DFT results

Task: estimate the hybrid DFT (HSE06) result for Al substituting for Ge or Si at the Ge/Si(110) heterointerface (1.59×10¹⁴ per cm²).
Answer: energy relative to the main interface site (in place of Si, in the interior of Si) 0.59 eV, energy relative to the main interface site (in place of Ge, in the first atomic layer of Ge) 0.11 eV, energy relative to the main interface site (in place of Ge, in the second atomic layer of Ge) 0.00 eV and energy relative to the main interface site (in place of Ge, in the interior of Ge) -0.07 eV